With r²SCAN, we obtain for polar orthorhombic (Pca21) Hf0.5Zr0.5O2 with Gd on 6.25% of the cation sites and compensating vacancies on 1.56% of the O sites ((111) film at 0% biaxial strain, one quasi-random Hf15Zr15Gd2O63 cell, uniform polarization reversal with the polar and spacer layers swapping roles) (remark: not checked against measurements) a switching barrier of 47.5 meV per formula unit, an energy of the reversed state relative to the start, with the dopants left in place of 17.6 meV per formula unit and a spontaneous polarization (half the charge switched along c) of 46.3 μC/cm². Calculations on wurtzite Al0.67Sc0.33N with La on 8.33% of the cation sites ((0001) film at +2% biaxial strain, one quasi-random Al28Sc16La4N48 cell, lowest unconstrained path found for polarization reversal in 48 formula units) with DFT-LDA (remark: not checked against measurements) yield a switching barrier of 44.8 meV per formula unit. With r²SCAN, we obtain for scandium-doped HfO2 in the polar Pca2_1 phase, Sc on 12.5% of cation sites with compensating V_O on 3.12% of O sites (stress-free, one quasi-random Hf28Sc4O62 cell, uniform polarization reversal with the polar and spacer layers swapping roles) (remark: not checked against measurements) a switching barrier of 61.0 meV per formula unit, an energy of the reversed state relative to the start, with the dopants left in place of 26.8 meV per formula unit and a spontaneous polarization (half the charge switched along c) of 43.6 μC/cm². With r²SCAN, we obtain for the polar Pca2₁ phase of ZrO2 with 6.25 cat.% Ce ((001) film at 0% biaxial strain, one quasi-random Zr30Ce2O64 cell, lowest unconstrained path found for polarization reversal in 32 formula units) (remark: not checked against measurements) a switching barrier of 31.7 meV per formula unit. With r2SCAN+rVV10, we obtain for lutetium-doped ZrO2 in the polar Pca2_1 phase, Lu on 12.5% of cation sites with compensating V_O on 3.12% of O sites (stress-free, one quasi-random Zr28Lu4O62 cell, uniform polarization reversal with the polar and spacer layers swapping roles) (remark: not checked against measurements) a switching barrier of 30.1 meV per formula unit, an energy of the reversed state relative to the start, with the dopants left in place of 28.9 meV per formula unit and a spontaneous polarization (half the charge switched along c) of 41.0 μC/cm². With HSE06 on r2SCAN+rVV10 geometries, we obtain for Al/Ta co-substituted Pca2₁ HfO2 (Al on 3.12% of cation sites, Ta on 3.12% of cation sites) (stress-free, one quasi-random Hf30AlTaO64 cell, uniform polarization reversal with oxygen crossing the cation planes, through Pbcm) (remark: not checked against measurements) a switching barrier of 193.9 meV per formula unit. Calculations on polar orthorhombic (Pca21) ZrO2 with Nb on 3.12% of the cation sites and N on 1.56% of the anion sites (stress-free, one quasi-random Zr31NbO63N cell, uniform polarization reversal through the tetragonal structure) with GGA-PBEsol (remark: not checked against measurements) yield a switching barrier of 39.7 meV per formula unit, an energy of the reversed state relative to the start, with the dopants left in place of -0.6 meV per formula unit and a spontaneous polarization (half the charge switched along c) of 54.3 μC/cm². With r²SCAN, we obtain for wurtzite GaN with Zn on 6.25% of the cation sites and Mo on 2.08% of the cation sites (stress-free, one quasi-random Ga44Zn3MoN48 cell, uniform polarization reversal through the layered hexagonal structure) (remark: not checked against measurements) a switching barrier of 434.6 meV per formula unit, an energy of the reversed state relative to the start, with the dopants left in place of -3.6 meV per formula unit and a spontaneous polarization (half the charge switched along c) of 132.6 μC/cm². Calculations on wurtzite AlN with 8.33% Ca and 8.33% Si on the cation sublattice (stress-free, one quasi-random Al40Ca4Si4N48 cell, lowest unconstrained path found for polarization reversal in 48 formula units) with DFT-LDA (remark: not checked against measurements) yield a switching barrier of 79.0 meV per formula unit. With r2SCAN+rVV10, we obtain for bismuth-doped ZrO2 in the polar Pca2_1 phase, Bi on 18.8% of cation sites with compensating V_O on 4.69% of O sites (stress-free, one quasi-random Zr26Bi6O61 cell, uniform polarization reversal with oxygen crossing the cation planes, through Pbcm) (remark: not checked against measurements; a more distorted form of the stress-free polar phase is lower) a switching barrier of 148.0 meV per formula unit, an energy of the reversed state relative to the start, with the dopants left in place of 48.6 meV per formula unit and a spontaneous polarization (half the charge switched along c) of 66.8 μC/cm². Calculations on Hf0.5Zr0.5O2:(V,N) in the polar Pca2₁ phase, 6.25% cation-site V and 3.12% anion-site N (stress-free, one quasi-random Hf15Zr15V2O62N2 cell, uniform polarization reversal through the tetragonal structure) with r²SCAN (remark: not checked against measurements) yield a switching barrier of 57.8 meV per formula unit, an energy of the reversed state relative to the start, with the dopants left in place of 12.6 meV per formula unit and a spontaneous polarization (half the charge switched along c) of 47.1 μC/cm². With HSE06 on r2SCAN+rVV10 geometries, we obtain for wurtzite-type Zn0.67Mg0.33O with beryllium substituted on 16.7% of the cation sites (stress-free, one quasi-random Zn24Mg16Be8O48 cell, lowest unconstrained path found for polarization reversal in 48 formula units) (remark: not checked against measurements) a switching barrier of 37.3 meV per formula unit. Calculations on hexagonal wurtzite Al0.75Sc0.25N having Ca on 6.25% of its cation sites and compensating vacancies on 2.08% of its N sites (stress-free, one quasi-random Al33Sc12Ca3N47 cell, uniform polarization reversal through the layered hexagonal structure) with HSE06 on r2SCAN+rVV10 geometries (remark: not checked against measurements) yield a switching barrier of 86.8 meV per formula unit. Calculations on wurtzite-type Al0.75Sc0.25N with lanthanum substituted on 8.33% of the cation sites ((0001) film at +2% biaxial strain, one quasi-random Al32Sc12La4N48 cell, lowest unconstrained path found for polarization reversal in 48 formula units) with r2SCAN+rVV10 (remark: not checked against measurements) yield a switching barrier of 50.4 meV per formula unit. With r²SCAN, we obtain for wurtzite-type AlN with scandium substituted on 33.3% of the cation sites ((0001) film at +1% biaxial strain, one quasi-random Al32Sc16N48 cell, uniform polarization reversal through the layered hexagonal structure) (remark: not checked against measurements) a switching barrier of 178.9 meV per formula unit and an energy of the reversed state relative to the start, with the dopants left in place of 1.3 meV per formula unit. With r2SCAN+rVV10, we obtain for the polar Pca2₁ phase of ZrO2 with 3.12 cat.% C (stress-free, one quasi-random Zr31CO64 cell, uniform polarization reversal with the polar and spacer layers swapping roles) (remark: not checked against measurements) a switching barrier of 72.3 meV per formula unit, an energy of the reversed state relative to the start, with the dopants left in place of 58.5 meV per formula unit and a spontaneous polarization (half the charge switched along c) of 46.8 μC/cm². Calculations on strontium-doped HfO2 in the polar Pca2_1 phase, Sr on 3.12% of cation sites with compensating V_O on 1.56% of O sites ((111) film at +1% biaxial strain, one quasi-random Hf31SrO63 cell, uniform polarization reversal with the polar and spacer layers swapping roles) with HSE06 on r2SCAN+rVV10 geometries (remark: not checked against measurements; may be too low, as this method's own top may lie elsewhere; another path to the same state is lower) yield a switching barrier of 50.0 meV per formula unit. With GGA-PBEsol, we obtain for barium-doped ZrO2 in the polar Pca2_1 phase, Ba on 3.12% of cation sites with compensating V_O on 1.56% of O sites ((001) film at -2% biaxial strain, one quasi-random Zr31BaO63 cell, lowest unconstrained path found for polarization reversal in 32 formula units) (remark: not checked against measurements; the path passes a structure below both polar states) a switching barrier of 24.9 meV per formula unit. With r2SCAN+rVV10, we obtain for hexagonal wurtzite Al0.67Sc0.33N having Zn on 12.5% of its cation sites and compensating vacancies on 4.17% of its N sites (stress-free, one quasi-random Al26Sc16Zn6N46 cell, lowest unconstrained path found for polarization reversal in 48 formula units) (remark: not checked against measurements) a switching barrier of 34.4 meV per formula unit. With GGA-PBEsol, we obtain for B4-type AlN with 25% of its cation sites occupied by Y, columnar dopant ordering along the c axis (stress-free, Al36Y12N48 cell, lowest unconstrained path found for polarization reversal in 48 formula units) (remark: not checked against measurements) a switching barrier of 75.6 meV per formula unit. Calculations on polar orthorhombic (Pca21) Hf0.5Zr0.5O2 with Y on 6.25% of the cation sites and compensating vacancies on 1.56% of the O sites ((001) film at +1% biaxial strain, one quasi-random Hf15Zr15Y2O63 cell, uniform polarization reversal through the tetragonal structure) with r2SCAN+rVV10 (remark: not checked against measurements; the tetragonal structure is no minimum here, so the path may pass by others) yield a switching barrier of 50.1 meV per formula unit, an energy of the reversed state relative to the start, with the dopants left in place of 15.6 meV per formula unit and a spontaneous polarization (half the charge switched along c) of 45.5 μC/cm². Calculations on scandium-doped Hf0.5Zr0.5O2 in the polar Pca2_1 phase, Sc on 6.25% of cation sites with compensating V_O on 1.56% of O sites ((111) film at 0% biaxial strain, one quasi-random Hf15Zr15Sc2O63 cell, uniform polarization reversal with oxygen crossing the cation planes, through Pbcm) with GGA-PBEsol (remark: not checked against measurements) yield a switching barrier of 152.0 meV per formula unit, an energy of the reversed state relative to the start, with the dopants left in place of 2.3 meV per formula unit and a spontaneous polarization (half the charge switched along c) of 66.5 μC/cm². With DFT-LDA, we obtain for calcium-doped Hf0.5Zr0.5O2 in the polar Pca2_1 phase, Ca on 3.12% of cation sites with compensating V_O on 1.56% of O sites ((001) film at 0% biaxial strain, one quasi-random Zr16Hf15CaO63 cell, lowest unconstrained path found for polarization reversal in 32 formula units) (remark: not checked against measurements) a switching barrier of 36.3 meV per formula unit. With HSE06 on r2SCAN+rVV10 geometries, we obtain for polar orthorhombic ZrO2 containing Sn on 6.25% of cation sites and uncompensated V_O on 1.56% of O sites (stress-free, one quasi-random Zr30Sn2O63 cell, uniform polarization reversal through the tetragonal structure) (remark: not checked against measurements) a switching barrier of 37.0 meV per formula unit.